Q: What does r2SCAN meta-GGA give for Y2MgIn9 in P4/mmm?
A: The bandwidth of hyperbolic dispersion is 0.00 eV and the absorptive part ε<sub>2</sub> of the interband dielectric function averaged from 800 to 2500 nm is 63.